Computed values

RuOsP₄ (P2/m) by r²SCAN shifted to the HSE06 gap → zero-frequency electronic refractive index 3.85, ε_inf 14.8, n at 589 nm 4.51, birefringence Δn at long wavelengths 0.378, optical birefringence at 589 nm 0.682, direct optical absorption onset E_onset at 1 μm⁻¹ 1.82 eV
LaIr₂P (P6₂22) by r²SCAN → worst-axis ρ0λ 56.5 ×10⁻¹⁶ Ω m²
YMg2Al9 (R-3m) by r²SCAN → worst-axis ρ0λ 12.0 ×10⁻¹⁶ Ω m²
Y₇SbAs₅ (Cmcm) by r²SCAN+rVV10 → NN Y–As separation 2.79 Å, NN Y–Sb separation 3.09 Å
C₁₂H₁₈N₆O (C2/c) by r²SCAN+rVV10 shifted to the HSE06 gap → zero-frequency electronic refractive index 1.76, ε_inf 3.10, n at 589 nm 1.82, birefringence Δn at long wavelengths 0.432, optical birefringence at 589 nm 0.525, Vd 17
Ti2VTe4 (C2/m) by r²SCAN+rVV10 → NN Ti–Te separation 2.72 Å, NN V–Te separation 2.76 Å
boron thiophosphate (P222) by r²SCAN+rVV10 → electron effective mass m* 3.00 m₀
ordered Ti₂Ga₂.₅Al₀.₅ (P4/m) by r²SCAN → Al 3p orbital occupancy per atom 2.0, EF-referenced center of mass of the occupied Al 3p partial DOS -4.29 eV